Calculated properties

Q: What does rVV10 give for rhombohedral ScAs3Te6 in R3m, no. 160?
A: The B_0 is 39 GPa.